DFT results

Q: What does PBEsol give for ZrNb3Si2Ge2 (Pmm2) (+0.8% biaxial strain in the (001) plane)?
A: The lattice constant a is 3.634 Å, the lattice constant b is 7.747 Å, the lattice constant c is 4.732 Å, the density is 7.123 g/cm³, the mean distance to the nearest neighbour is 2.648 Å and the shortest distance from Nb to its first shell of neighbours is 2.628 Å.

Task: estimate the PBEsol result for C3 Ge2 Si5 (Cm, #8) (+1.2% axial strain in the [001] direction).
Answer: longest distance from C to its first shell of neighbours 1.932 Å and mean transverse strain -0.280 %

Q: What does AM05 give for SrSnN2 (P4/nmm)?
A: The volume is 16.9 Å³/atom.

Task: estimate the PBEsol result for Ba1 Ca1 Ge2 O6 (P4/mmm, #123) (remark: doubtful: the gap is so narrow that the bands may be crossed or inverted).
Answer: calculated smallest direct gap 0.698 eV

Task: estimate the PBE result for Lu3Ni2Sn2 (Pbcm).
Answer: magnetic moment 0.00 μB/atom

Q: What does PBEsol give for Al1 Cu2 Ga1 S4 (I-4, #82)?
A: The formation energy is -0.73 eV/atom.

Q: What does r2SCAN give for Se5 Sn4 Zn1 (I4/mmm, #139)?
A: The volume is 26.8 Å³/atom.

Q: What does PBE+D3 give for Hg3 S1 Te2 (P3m1, #156) (remark: doubtful)?
A: The elastic constant C44 is 8.78 GPa, the Poisson's ratio (Hill average) is 0.382, the longitudinal speed of sound in a polycrystal is 2.727 km/s, the transverse speed of sound in a polycrystal is 1.193 km/s and the elastic Debye temperature is 125.9 K.

Task: estimate the PBE+D3(BJ) result for Cl1 Cu1 Mg1 P1 (R3m, #160).
Answer: formation energy -0.68 eV/atom

Task: estimate the optB88-vdW result for Ba2 O6 Ti1 Zr1 (P4/mmm, #123) (remark: doubtful).
Answer: hole mass (harmonic mean over directions) 1.285 m_e

Task: estimate the PET-MAD-S 1.6 (machine-learned potential) result for ordered Sn0.25Ge0.75Te (C2/m, #12) (-0.8% axial strain in the [001] direction).
Answer: volume 28.0 Å³/atom

Task: estimate the rev-vdW-DF2 result for WMoS3Se (P3m1).
Answer: calculated band gap 0.37 eV